Calculated properties

Calculations on KCuC₂ (P4/mmm) with HSE yield a formation energy of 0.23 eV/atom.
With RPA@r²SCAN, we obtain for NaTiS₂ (P-3m1) a formation energy of -1.62 eV/atom.
Calculations on SrAuSnPb (Amm2) (1 + 1 superlattice) with GGA-PBEsol yield a formation energy of -0.49 eV/atom.
Calculations on ZrTaV2Ge2 (P4mm) with GGA-PBEsol yield a formation energy of -0.58 eV/atom.
In the lab, CrO2 (P42/mnm) shows a formation enthalpy of -590 kJ/mol (298 K). With r²SCAN+rVV10, we obtain for CrO₂ (R3m) a formation energy of -1.79 eV/atom.
With LDA, we obtain for ordered CdTe₀.₅S₀.₅Se₂ (C2/m) (SL with (m, n) = (2, 2)) a formation energy of -0.17 eV/atom.
Calculations on BaLiAgGa (P2₁/m) (SL with (m, n) = (2, 2)) with SevenNet-l3i5 (machine-learned potential) yield a formation energy of -0.30 eV/atom.
With LDA, we obtain for RhSnPb (Cmce) (SL with (m, n) = (1, 1)) (remark: doubtful: it includes the strain energy of another functional's geometry) a formation energy of -0.25 eV/atom.
With r²SCAN, we obtain for Hf2AgN (P63/mmc) a formation energy of -0.93 eV/atom.
Calculations on Sr₂BiBr (R-3m) with RPA@r²SCAN yield a formation energy of -1.60 eV/atom.
Calculations on ordered Sr₀.₅Ca₀.₅AuZn (Pmc2₁) (SL with (m, n) = (1, 1)) with r²SCAN yield a formation energy of -0.63 eV/atom.
Calculations on ordered ScAgCuIn₀.₅Ga₀.₅ (P-4m2) (SL with (m, n) = (1, 1)) with GGA-PBEsol yield a formation energy of -0.33 eV/atom.
With PET-MAD-S 1.6 (machine-learned potential), we obtain for AgAuIn₄ (P4/mbm) (SL with (m, n) = (2, 2)) a formation energy of -0.10 eV/atom.
With LAK, we obtain for ZrTa3AlSn (Aem2) (1 + 1 superlattice) (remark: doubtful: it includes the strain energy of another functional's geometry) a formation energy of -0.04 eV/atom.
Calculations on ZrMnGaC (P-6m2) with PET-OMat-S (machine-learned potential) yield a formation energy of -0.39 eV/atom.
Calculations on Ti₂Co₃Ir₃ (R-3m) (SL with (m, n) = (2, 2)) with SOGGA yield a formation energy of -0.45 eV/atom.
With WC, we obtain for Zn₂Si (Fm-3m) (remark: doubtful: it includes the strain energy of another functional's geometry) a formation energy of 0.12 eV/atom.
Calculations on Ce₂AgAuGe₂ (P3m1) (SL with (m, n) = (1, 1)) with PET-OMat-S (machine-learned potential) yield a formation energy of -0.63 eV/atom.
Calculations on Li2Se2AsPS2 (Pm) (2 + 2 superlattice) with r²SCAN yield a formation energy of -0.68 eV/atom.
With PET-OMAD-S (machine-learned potential), we obtain for W₂Pd₄CdAu (R-3m) (SL with (m, n) = (2, 2)) a formation energy of -0.05 eV/atom.
Calculations on HfZrIr₃Ni₃ (Pmmm) (SL with (m, n) = (2, 2)) with r²SCAN yield a formation energy of -0.65 eV/atom.
With SCAN, we obtain for Sr₂H₂O₂ClBr (P3m1) a formation energy of -2.32 eV/atom.
With PET-OMat-S (machine-learned potential), we obtain for FeRhPt (I4mm) (remark: not the ground state) a formation energy of -0.12 eV/atom.
With HSE, we obtain for ordered AgAl₀.₅Ga₀.₅O₂ (P-3m1) (SL with (m, n) = (3, 3)) a formation energy of -1.65 eV/atom.
Calculations on Fe₂CoNi₂Ir₇ (Cmm2) (SL with (m, n) = (2, 2)) with r²SCAN (remark: doubtful) yield a formation energy of 0.00 eV/atom.
Calculations on CuPdSn (I4/mmm) with HSE (remark: doubtful: it includes the strain energy of another functional's geometry) yield a formation energy of -0.37 eV/atom.
With rev-vdW-DF2, we obtain for PdPtTe₂ (P-6m2) (SL with (m, n) = (4, 4)) (remark: doubtful: it includes the strain energy of another functional's geometry) a formation energy of -0.16 eV/atom.
With optB88-vdW, we obtain for Sc4AuCu2Cd (R-3m) (remark: doubtful: it includes the strain energy of another functional's geometry) a formation energy of -0.45 eV/atom.
With HSE, we obtain for PdPtAuZn (P4/mmm) (SL with (m, n) = (1, 1)) a formation energy of -0.39 eV/atom.
With LDA, we obtain for Hf2Rh3 (I4/mmm) (remark: doubtful: it includes the strain energy of another functional's geometry) a formation energy of -0.80 eV/atom.
With HSE, we obtain for VZnAlGa (I-4m2) (SL with (m, n) = (1, 1)) (remark: doubtful: it includes the strain energy of another functional's geometry) a formation energy of -0.18 eV/atom.
Calculations on Fe₂Pt₃Co (P4/mmm) with GGA-PBEsol yield a formation energy of -0.15 eV/atom.